Simulation summary

Q: What does r²SCAN ΔSCF on r²SCAN+rVV10 geometries give for a Cl atom (in Cl2Si; bonded to Si) of reacted SiHCl3 (split into Cl2Si (on Ru), H (on Ru) and Cl (on Ru)) on adsorbate-free Ru(0001) (surface coverage 0.99 nm⁻²) (remark: its lab check passed, but had no case like this; other products may be lower)?
A: The Cl 2p3/2 core-level binding energy (CLBE, Fermi-level reference, aligned to one measured peak) is 198.86 eV.

Task: estimate the HSE06 ΔSCF on r²SCAN+rVV10 geometries result for a Cl atom (bonded to Si of the surface) of reacted Cl2 (split into CH3Cl (with CH3 from the slab, with no bond to the surface) and Cl (on Si)) on amorphous SiO2 with 4.1 Si-CH3 groups/nm² (surface coverage 0.69 nm⁻²) (remark: its lab check passed, but had no case like this; one small patch, and a learned potential made the glass; other products may be lower).
Answer: Cl 2p3/2 binding energy (referenced to the vacuum level of the adsorbate-free surface, calibrated to one measured line) 205.42 eV